Computed values

InSb2S4F, As_Sb (5-fold site) in a sheet, 1 in 8; DFT (r2SCAN) (remark: doubtful); CBM depth below vacuum: 4.0 eV
NbCoGe in F-43m, (110) surface, 18.0 Å film; DFT (PBEsol); CBM depth below vacuum: 4.3 eV
MgHfO3(10-11) surface in R-3, 4.4 Å film; hybrid DFT (HSE06); CBM depth below vacuum: 1.2 eV
CsLiCdO2 in P-1, (010) surface, 22.5 Å film; SCAN+rVV10; CBM depth below vacuum: 2.1 eV
Cu2SnSSe2(110) surface in Cmc2_1, 11.8 Å film; DFT (r2SCAN); CBM depth below vacuum: 4.8 eV
Ca2MgO3(001) surface in Immm, 4.9 Å film; DFT (r2SCAN); CBM depth below vacuum: 1.3 eV
Hg2ZnTe3(100) surface in I-4m2, 4.5 Å film; DFT (PBEsol); CBM depth below vacuum: 3.6 eV
Hg3ZnSe2Te2 in R3m, (11-20) surface, 6.6 Å film; DFT (PBEsol); CBM depth below vacuum: 4.3 eV
Y2Ti2O5S2 in I4/mmm, (101) surface, 11.1 Å film; DFT (r2SCAN); CBM depth below vacuum: 3.7 eV
RbTlAu2I4(001) surface in I222, 8.7 Å film; SCAN+rVV10; CBM depth below vacuum: 3.2 eV
ZrBrCl, Br_Cl (q = 0) in a sheet, 36-atom cell; hybrid DFT (HSE06) (remark: doubtful); CBM depth below vacuum: 2.8 eV
ordered BaS0.25Se0.75(11-20) surface in R-3m, 4.6 Å film; HISS; CBM depth below vacuum: 1.5 eV
ordered Hf0.5Ti0.5S2 in C2/m, 2D sheet, 1 layer; SCAN+rVV10; CBM depth below vacuum: 5.7 eV
IrBiS(100) surface in Pca2_1, 12.3 Å film; HISS+SOC; CBM depth below vacuum: 4.2 eV
Mg2ZrO4(010) surface in C2/m, 5.0 Å film; hybrid DFT (HSE06); CBM depth below vacuum: 2.5 eV
Na2ThF6(11-20) surface in P-31m, 8.4 Å film; HSE12+SOC; CBM depth below vacuum: 1.1 eV
Ag2PbMnCl6(10-10) surface in R-3, 7.7 Å film; DFT (PBEsol); CBM depth below vacuum: 4.1 eV
ZrHgS2 in R-3m, (11-20) surface, 7.2 Å film; DFT (PBEsol); CBM depth below vacuum: 4.5 eV
Mg5CdS6 in C2/m, (010) surface, 11.1 Å film; DFT (r2SCAN); CBM depth below vacuum: 3.1 eV
MgCd2S3(010) surface in Cmc2_1, 7.1 Å film; HSE12s; CBM depth below vacuum: 3.7 eV
Bi2Te2Se(010) surface in P2_1/m, 8.7 Å film; HSE12s (remark: doubtful: the cells may differ in a second way, such as a distortion that only some of them made, so their differences needn't come from the stated change); CBM depth below vacuum: 4.7 eV
ZrSn4S10, 2D sheet; HISS; CBM depth below vacuum: 5.5 eV
BaPb4Se5(010) surface in Immm, 9.3 Å film; DFT (PBEsol); CBM depth below vacuum: 3.4 eV
Sc2InN3(001) surface in Pmmn, 9.6 Å film; HSE12; CBM depth below vacuum: 4.1 eV
LaYCu2O4 in P-3m1, (11-20) surface, 9.2 Å film; DFT (r2SCAN); CBM depth below vacuum: 1.4 eV
KAs(001) surface in P2_12_12_1, 5.8 Å film; DFT (PBEsol); CBM depth below vacuum: 1.1 eV
BaV2O6(010) surface in P2_1/c, 10.6 Å film; DFT (PBEsol); CBM depth below vacuum: 4.5 eV
Ga5NP3As(11-20) surface in R3m, 7.5 Å film; r2SCAN+D3(BJ); CBM depth below vacuum: 4.0 eV
Ga2Al2NP3 in P3m1, (11-20) surface, 3.7 Å film; PBEsol+D3; CBM depth below vacuum: 3.4 eV
SrPbZn2O2S2 in P3m1, 2D sheet, 1 layer; DFT-LDA (remark: doubtful); CBM depth below vacuum: 6.1 eV
Hg3Zn2Te5 in Imm2, (100) surface, 8.9 Å film; hybrid DFT (HSE06); CBM depth below vacuum: 3.8 eV
Li2AcBS4(100) surface in I-42m, 12.6 Å film; r2SCAN+D3(BJ)-ATM; CBM depth below vacuum: 3.9 eV